Simulation summary

When Cl5K3Mn [I4/mcm] is calculated with HSE06, the formation energy per atom is -1.92 eV atom⁻¹. When Ag3W5 [C2/m] is calculated with LAK (remark: doubtful: it includes the strain energy of another functional's geometry), the formation energy per atom is 0.83 eV atom⁻¹. When Pd4TaV3 [Pmm2] is calculated with rSCAN (remark: doubtful: it includes the strain energy of another functional's geometry), the formation energy per atom is -0.24 eV atom⁻¹. We ran HSE06 on CdMgPd2Sr [I-4m2] and found that its formation energy per atom is -0.64 eV atom⁻¹. When AsB4GaSb4 [Cm] is calculated with MACE-MPA-0 (machine-learned potential), the formation energy per atom is 0.30 eV atom⁻¹. We ran r2SCAN on Cu2MnNi5 [I4/mmm] (remark: doubtful: it includes the strain energy of another functional's geometry) and found that its formation energy per atom is -0.07 eV atom⁻¹. When vanadium monosulfide (VS) [F-43m] is calculated with optPBE-vdW (remark: doubtful: it includes the strain energy of another functional's geometry), the formation energy per atom is -0.72 eV atom⁻¹. Experimentally, VS (phase not stated) has a formation enthalpy of -45 kcal/mol (298 K). When Ag3AlNi3Ru [R3m] is calculated with SevenNet-0 (machine-learned potential), the formation energy per atom is 0.13 eV atom⁻¹. When Ba2O5Pd3 [Cmmm] is calculated with HSE06 (remark: doubtful: it includes the strain energy of another functional's geometry), the formation energy per atom is -1.44 eV atom⁻¹. We ran HSE06 on K2PdMg2Cl8 [C2/m] (remark: doubtful: it includes the strain energy of another functional's geometry) and found that its formation energy per atom is -1.68 eV atom⁻¹. We ran r2SCAN on NaSbSe2 [C2/c] (remark: doubtful: it includes the strain energy of another functional's geometry) and found that its formation energy per atom is -0.74 eV atom⁻¹. When Ag2AsCuS4 [Aem2] is calculated with PBEsol, the formation energy per atom is -0.07 eV atom⁻¹. We ran SCAN+rVV10 on AlCuSSe [P-4] (remark: doubtful: it includes the strain energy of another functional's geometry) and found that its formation energy per atom is -0.86 eV atom⁻¹. When Ag2CuSbTe4 [I-42m] is calculated with MACE-MPA-0 (machine-learned potential), the formation energy per atom is -0.06 eV atom⁻¹. When GaBSb2 [R3m] is calculated with HSE06 (remark: doubtful: it includes the strain energy of another functional's geometry), the formation energy per atom is 0.21 eV atom⁻¹. When Ca2Cu3Ge2P2Pd [C2] is calculated with PBEsol, the formation energy per atom is -0.62 eV atom⁻¹. When Mn2Ni6Pd [C2/m] is calculated with r2SCAN, the formation energy per atom is -0.14 eV atom⁻¹. We ran optB88-vdW on BeMg3S2Te2 [R3m] and found that its formation energy per atom is -1.14 eV atom⁻¹. When Nb2Ru3Ti3 [Cmmm] is calculated with PET-OMat-S (machine-learned potential), the formation energy per atom is -0.41 eV atom⁻¹. We ran vdW-DF3-opt2 on MoN4Zr4 [I4/m] (remark: doubtful: it includes the strain energy of another functional's geometry) and found that its formation energy per atom is -1.64 eV atom⁻¹. We ran r2SCAN on Zn8Se5STe2 [F222] and found that its formation energy per atom is -0.44 eV atom⁻¹. When AgGa4Ni [P4/mmm] is calculated with PBEsol, the formation energy per atom is -0.17 eV atom⁻¹. We ran r2SCAN on PbAs2S4 [R-3m] (remark: doubtful: it includes the strain energy of another functional's geometry) and found that its formation energy per atom is -0.18 eV atom⁻¹. We ran TM on Co2Pd2GeSi [P4mm] and found that its formation energy per atom is -0.16 eV atom⁻¹. When Mn2O6SnZn [R3] (spins ferromagnetic) is calculated with r2SCAN+rVV10 (remark: doubtful: it includes the strain energy of another functional's geometry), the formation energy per atom is -1.94 eV atom⁻¹. We ran r2SCAN+D3(BJ) on C12H16Cl2AgN4O8 [P-1] and found that its formation energy per atom is -0.13 eV atom⁻¹. We ran LDA on Pb4S3Se3Sn2 [Cm] and found that its formation energy per atom is -0.55 eV atom⁻¹. When Au4La3Sn4Y [C2/m] is calculated with BEEF-vdW, the formation energy per atom is -0.78 eV atom⁻¹. We ran PBEsol on HfInS2 [R-3m] and found that its formation energy per atom is -1.17 eV atom⁻¹. When As2Cu3La [P-3m1] is calculated with r2SCAN, the formation energy per atom is -0.62 eV atom⁻¹. When MoSeTe [P63mc] is calculated with r2SCAN+D3(BJ), the formation energy per atom is -0.51 eV atom⁻¹. We ran PBEsol on Ag5Si3 [C2/m] and found that its formation energy per atom is 0.18 eV atom⁻¹.